Computed values

Formula & Symmetry & System & Method & Mean atomic volume [Å^3/atom] \\
\hline
IGZO (InGaZnO$_{4}$) & R3m, No. 160 & (11-20) in-plane biaxial strain of +1.5% & BLYP & 13 \\